rhombohedral LiCoOSe(11-20) (R3m, no. 160), d_slab = 4.7 Å / PBEsol / electron affinity 4.3 eV
CrSiTe3 (R-3), sheet, 1 layer / PBE / largest spin moment on one atom 2.898 μB
RuPdGeSi (P21), (100) surface, 14.4 Å film / LDA (remark: doubtful: it includes the strain energy of another functional's geometry) / surface energy 1.7 J/m2
orthorhombic LaSbO4(001) (Pbcn, no. 60), d_slab = 7.7 Å / PBE0@PBE / calculated band gap 4.7 eV
SbP (P21) / r2SCAN+D3(BJ) / calculated band gap 0.0 eV
rhombohedral MgCdZn4O6 (R3, no. 146) / SevenNet-0 (machine-learned potential) / shear modulus (Hill average) 36.26 GPa / Young's modulus (Hill average) 98.95 GPa / elastic constant C11 175.1 GPa / elastic constant C12 104.4 GPa / elastic constant C13 89.78 GPa / elastic constant C33 178.0 GPa
trigonal TaMoSe3Te (P3m1, no. 156), Bi_Te, substituted fraction x = 1/4 / PBE (remark: doubtful: it includes the strain energy of another functional's geometry) / substitution energy 0.7 eV
CdHgSSe (R3m), (11-20) surface, 8.5 Å film / PBEsol / electron affinity 4.6 eV